{"compound": "Fe₄Ir₂GaGe", "space_group": "P4̄m2", "method": "vdW-DF-cx", "remark": "doubtful: it includes the strain energy of another functional's geometry", "formation energy per atom [eV/atom]": -0.14}
{"compound": "C₈H₇BrO₂Ru", "space_group": "P1̄", "method": "optB88-vdW", "remark": "doubtful: it includes the strain energy of another functional's geometry", "formation energy per atom [eV/atom]": -0.24}
{"compound": "HfTi₃Bi₂P₂", "space_group": "P3m1", "method": "r²SCAN", "formation energy per atom [eV/atom]": -0.87}
{"compound": "Ru4Ga", "space_group": "I4/m", "method": "r²SCAN", "remark": "doubtful: it includes the strain energy of another functional's geometry", "formation energy per atom [eV/atom]": 0.02}
{"compound": "Mg3CdBeSeTe4", "space_group": "Cm", "method": "LDA", "remark": "doubtful: it includes the strain energy of another functional's geometry", "formation energy per atom [eV/atom]": -0.66}
{"compound": "Mo₃Pt₂", "space_group": "P6₃/mmc", "method": "LDA", "remark": "doubtful: it includes the strain energy of another functional's geometry", "formation energy per atom [eV/atom]": 0.58}
{"compound": "WIr5Pd2", "space_group": "Fmmm", "method": "MACE-MPA-0 (machine-learned potential)", "formation energy per atom [eV/atom]": -0.07}
{"compound": "LuS₂", "space_group": "C2/m", "method": "HSE06", "formation energy per atom [eV/atom]": -1.87}